First-principles data

r2SCAN+rVV10 gives P63/mcm Zr5Al3C(0001) on F-43m GaSb(111)A a dipole potential step across the interface of -0.67 eV.
r²SCAN predicts that Al3AuCa3Si2 (P-62m) has a principal EFG component V_zz at the Au site of 1.49 ×10²¹ V/m² and a quadrupole asymmetry parameter for gold of 0.00.
HSE predicts that an As atom occupying a Se lattice site (As_Se) in Pt3Ta2Se8 (Pbam) (on the 4g position, fractional coordinates 0.03, 0.84, 0) has a (0/1-) defect level above the top of the valence band of 0.47 eV and a (0/1-) defect level below the bottom of the conduction band of 0.70 eV.
r²SCAN predicts that TaCa4N4 (P-1) has a first-neighbor distance r(Ta–N) of 1.94 Å and a first-neighbor distance r(Ca–N) of 2.34 Å.